Computed values

| formula | space group | case | functional | distance between the Rh-Si neighbours that the load stretches most (at 12.5% tensile strain) [Å] | distance between the Rh-Si neighbours that the load stretches most (at 15% tensile strain) [Å] | distance between the Rh-Si neighbours that the load stretches most (at 17.5% tensile strain) [Å] | distance between the Rh-Si neighbours that the load stretches most (at 20% tensile strain) [Å] | distance between the Rh-Si neighbours that the load stretches most (at 22.5% tensile strain) [Å] | distance between the Rh-Si neighbours that the load stretches most (at 25% tensile strain) [Å] |
|---|---|---|---|---|---|---|---|---|---|
| rhodium silicide | P2_13 | B20 structure, tension along [111], transverse stresses relaxed | r²SCAN | 2.789 | 2.938 | 3.040 | 3.100 | 3.153 | 3.186 |